We ran r2SCAN on an O atom (bonded to 4 In; 3.36 Å from the defect) at an O vacancy (charge +2; the missing O was bonded to 3 In; nearest metals In at 2.3 Å, In at 2.7 Å, In at 2.8 Å, Zn at 2.9 Å and Zn at 3.0 Å) in amorphous In-Zn oxide (In:Zn = 2:1) (remark: such values missed their lab check; a learned potential made the glass; includes a lasting rearrangement of the glass) and found that its quadrupole coupling C_Q of ¹⁷O is 2.81 MHz and its field-gradient asymmetry η is 0.76. We ran B3LYP-D4/C-PCM on the aqueous cleavage of the Si-As bond of SiH2(OH)-AsH2 (a cluster model of arsenic-doped silicon) by water (helped by NH3) (3 further explicit waters, etchant at 1 mol/L, associative path) (remark: this method missed its lab check) and found that its Gibbs energy rise at 25 °C (between the two points that set ωB97M-V's barrier) is 58.0 kJ/mol. We ran r2SCAN with HSE06 band edges on a cobalt dopant on an aluminum site (Co_Al) in rhombohedral LaAlO3 (remark: a further charge may be stable; this method missed its lab check) and found that its highest stable charge is 2 e and its lowest stable charge is -2 e. We ran RPBE on r2SCAN geometries on Au on Ni's site in Ni2Al3 (P-3m1) (remark: not checked against measurements) and found that its solution energy (against bulk Au and bulk Ni) is 0.71 eV. When an H atom (of a hydroxyl; nearest O at 0.972 and 2.18 Å; its O has Zn at 1.88 Å (which has 4 O), Zn at 1.97 Å (5 O)) at interstitial H (charge +1; as a hydroxyl; nearest metals Zn at 2.3 Å, Zn at 2.5 Å, Zn at 2.8 Å, Ga at 3.1 Å and Zn at 3.1 Å) in a-In–Ga–Zn–O with cation ratio In:Ga:Zn = 3:1:2 is calculated with HSE06 on r2SCAN geometries (remark: such values missed their lab check, which had only other elements; a learned potential made the glass), the quadrupole coupling C_Q of ²H is 0.281 MHz and the field-gradient asymmetry η is 0.05. When molybdenum interstitial in amorphous ZrSiO4 (charge +1, Fermi level at mid-gap, mean over cells' lowest sites) is calculated with r2SCAN (remark: not checked against measurements; a learned potential made the glass), the solution energy (against bulk Mo) is 2.26 eV and the solution energy (against a free Mo atom) is -3.36 eV. We ran PBEsol + Boltzmann transport on fluorite PtAl2(110) roughened by 0.5 monolayer of its own atoms on random lattice sites (mean of 2 samples, 148 Å² surface cell) (remark: the same calculation in r2SCAN missed its lab check on pure metals) and found that its diffuseness 1 - p of electron scattering (share of drift momentum lost, 0 if specular) is 0.732, its added resistivity times thickness per surface of a thick film (averaged over current directions) is 10.61 μΩ cm nm, its added resistivity times thickness per surface of a thick film (current along [1-10]) is 9.42 μΩ cm nm and its added resistivity times thickness per surface of a thick film (current along [001]) is 11.81 μΩ cm nm. We ran HSE06 on r2SCAN geometries on an O atom (bonded to 1 In and 2 Ga at 1.80 to 2.21 Å) in In-Ga-O in the amorphous phase (In:Ga at. ratio 1:2) (defect-free, quenched sample 6) (remark: such values missed their lab check; a learned potential made the glass; the sign means little, as η is near 1) and found that its quadrupole coupling C_Q of ¹⁷O is -5.11 MHz. When the fluorine-lanthanum pair (F_O–La_Hf) in ordered Hf0.5Zr0.5O2 (Pc, monoclinic) (polar orthorhombic phase, Hf and Zr in alternate (001) planes, charge -1, spin 1/2, on the O site with 1 Hf and 2 Zr at a mean 2.11 Å, about C1 symmetry, nucleus: O with 2 Zr at 2.06 to 2.23 Å, 1 Hf at 2.15 Å and 1 La at 2.82 Å, 2.23 Å from the atom with the most spin) is calculated with r2SCAN on HSE06 geometries, the quadrupole coupling eQVzz/h of ¹⁷O is 1.10 MHz and the net spin on the atom (in its Voronoi cell) is 0.058 electrons. When a shorted capacitor of polar (Pca21) HfO2 (111) between Ru(0001) electrodes (6 cation planes thick, hcp Ru strained to fit the film, abrupt single-domain model, polarization counted from cubic fluorite, with 1/2 O removed and 1/2 N added for each outermost cation at its top interface, at the bottom electrode) is calculated with r2SCAN+rVV10 (remark: this method missed its lab check; includes any change in the interface's bonding), the change in the electron barrier on polarization switching (pointing away from the electrode minus toward it) is -0.30 eV and the effective screening length is -0.040 Å. We ran binary-encounter-Bethe (BEB) theory on G0W0 levels//ωB97X-D3(BJ) on gaseous InCl2(OH) (name: dichloro(hydroxo)indium) (remark: not checked against measurements) and found that its total electron-impact ionization cross section at 12 eV is 0.0238 Å², its total electron-impact ionization cross section at 15 eV is 1.54 Å², its total electron-impact ionization cross section at 20 eV is 4.35 Å², its total electron-impact ionization cross section at 30 eV is 8.09 Å², its total electron-impact ionization cross section at 50 eV is 11.5 Å² and its total electron-impact ionization cross section at 70 eV is 12.3 Å². We ran LAK on r2SCAN geometries on a Ga atom (neighbours O at 1.83 and 1.91 Å; H at 1.56 Å; nearest metal Ga at 2.70 Å; 1.12 Å from the defect) at an O vacancy with one H 2.1 Å away (charge 0; as H on metal; the missing O was bonded to 3 Ga; the metals nearest to the vacant site are Ga at 1.1 Å, Ga at 1.8 Å, Ga at 3.0 Å, Ga at 3.5 Å and Ga at 3.7 Å) in a-Ga2O3 (remark: a learned potential made the glass; this form is never the stable one in HSE06) and found that its net s spin on the atom (in its PAW sphere) is 0.005 electrons, its net p spin on the atom (in its PAW sphere) is 0.104 electrons and its net d spin on the atom (in its PAW sphere) is 0.020 electrons. We ran r2SCAN on Br on O's site in bixbyite In2O3 (Ia-3) (net spin 0 μB at charge +3 and 1 μB at charge +2) (remark: one charge would lose its carrier to a band; from an extrapolated curve; such values missed their lab check) and found that its relaxation energy (charge +3, from the geometry of charge +2) is 2.00 eV and its Huang Rhys factor (charge +3, from the geometry of charge +2) is 69. We ran optB86b-vdW on r2SCAN geometries on Mn solute in Mo2C (Pbcn, orthorhombic) (rich limits set by the pure elements or spontaneous vacancies, ignoring other compounds) (remark: the same calculation in r2SCAN missed its lab check; this route is in doubt) and found that its equilibrium activation energy of diffusion by Mo vacancies, from its most stable site (Mo-rich) is 5.24 eV and its equilibrium activation energy of diffusion by Mo vacancies, from its most stable site (C-rich) is 4.96 eV. We ran HSE06 on r2SCAN+rVV10 geometries on La-doped tetragonal (P42/nmc) HfO2 with La on 6.25% of cation sites and compensating vacancies on 1.56% of O sites (clamped to the polar phase's (111) plane at -2% biaxial strain, in its own lowest orientation, one quasi-random Hf30La2O63 cell) (remark: the same calculation in r2SCAN+rVV10 missed its lab check; the tetragonal cell is distorted, and is tetragonal only on average) and found that its energy relative to the polar Pca21 film is 2.3 meV per formula unit. We ran transition-state theory with Eckart tunneling on ωB97M-V//ωB97X-D3(BJ) on the gas-phase ligand exchange AlF3 + Si(CH3)3(N(CH3)2) → Al(N(CH3)2)F2 + SiF(CH3)3 (remark: not checked against measurements; overstated, as the saddle lies below the reactants; the pair may be trapped as a complex) and found that its log10 of the reaction probability per collision (100 °C, high-pressure limit) is -0.1, its log10 of the reaction probability per collision (200 °C, high-pressure limit) is -1.1, its log10 of the reaction probability per collision (300 °C, high-pressure limit) is -2.0 and its log10 of the reaction probability per collision (400 °C, high-pressure limit) is -2.6. We ran r2SCAN+rVV10 on the etch step F2(g) → F (on 1 O) + F (on 2 Zn) (F2 breaking its F-F bond) on pristine amorphous InGaZnO4 (1.16 nm² cell) (remark: a lower product lies off this path; one patch of a glass that a learned potential made; charges from the smooth valence density) and found that its total Bader charge of the atoms that came from the gas (with the products adsorbed) is -0.91 e. We ran optB88-vdW//rev-vdW-DF2 on the reaction HfHCpCl* → HfH(Cp)* + Cl* on Hf/N-terminated HfN(100) (remark: the same calculation in rev-vdW-DF2 missed its lab check) and found that its activation barrier from the adsorbed reactant is 0.85 eV. When the aqueous equilibrium [La(C6H5O7)(H2O)6] ⇌ [La(C6H5O7)(OH)(H2O)5]⁻ + H⁺ (ligand, in any protonation state: citrate) is calculated with ωB97M-V/C-PCM//B3LYP-D4 with no outer waters and a literature proton hydration energy (remark: the same calculation in ωB97M-V/SMD missed its lab check), the pKa at 25 °C is 15.0. We ran r2SCAN+rVV10 on a C atom (bonded to 3 H and C; C-C 1.52 Å) of intact adsorbed Hf(NEtMe)4 on fluorinated monoclinic HfO2(-111), with 18.3 F per nm² (coverage 0.76 per nm²) (remark: the surface is metastable, as it has a lower form; a bond of the surface opens) and found that its shortest bond length C-H is 1.09 Å, its longest bond length C-H is 1.10 Å and its height above the adsorbate-free surface's top heavy atom is 2.4 Å. We ran PBEsol on interfacial Pt in the Mo(110)/Ti-TiN(111) coincidence interface (Ti-terminated TiN) (one solute atom per 0.98 nm², matched at 14:13 surface cells, rotated by 0.8°, TiN strained by 0.2% and -2.7%) (remark: the same calculation in r2SCAN missed its lab check; an idealized interface, with no sites tried inside the TiN) and found that its Rice-Wang change in the work of separation per solute atom (negative if embrittling) (solute on the Mo fracture surface) is -0.22 eV. We ran RPBE//rev-vdW-DF2 on the reaction CoCp(CO)2* → CoCp(CO)* + CO* on Co/Si-terminated CoSi(100) precovered with 14.1 Si per nm² (1.56 nm² cell) (remark: the surface itself rearranges; only an estimate, as no saddle converged; the reactant is unbound in this method, so this means little) and found that its activation barrier from the adsorbed reactant is 0.17 eV. When substitutional oxygen (O_C) in diamond (C) (net spin 1 μB at charge -1 and 0 μB at charge -2) is calculated with HSE06 (remark: such energies were too low in their lab check), the vertical photoionization energy (electron release from charge -2) is 0.22 eV and the vertical emission energy if radiative (hole capture at charge -2) is 5.08 eV. We ran ωB97M-V/SMD//B3LYP-D4 on the transition state in the aqueous cleavage of the Ge-Ge bond of GeH2(GeH3)-GeH3 (a cluster model of germanium) by HF (2 further explicit waters, etchant at 1 mol/L, direct path with no adduct; at this point: Ge-F forms, Ge-Ge breaks and 3 H transfers) and found that its Ge-Ge Wiberg bond order (bond to the leaving group) is 0.41, its intrinsic atomic orbital charge on the central Ge is 0.58 e, its intrinsic atomic orbital charge on the leaving Ge is -0.23 e and its Ge-F Wiberg bond order (forming bond) is 0.41.